Calculated properties

Re-doped Al at 600 K
functional: r2SCAN
misfit volume ΔV: -6.20 Å^3

Zr-doped Al at 550 K
functional: r2SCAN
misfit volume ΔV: 9.44 Å^3

Sc-doped Al at 650 K
functional: r2SCAN
misfit volume ΔV: 8.39 Å^3